Calculated properties

Mg2SCl2 (P-3m1, trigonal), orbitals: Cl Mg S; r2SCAN+rVV10; Cl s-orbital character of the CBM in the freestanding monolayer 1 %; Cl p-projected share of the lowest unoccupied states of the isolated monolayer 7 %; Mg s-orbital character of the CBM in the freestanding monolayer 64 %; S s-orbital character of the CBM in the freestanding monolayer 2 %; S p-projected share of the lowest unoccupied states of the isolated monolayer 0.0 %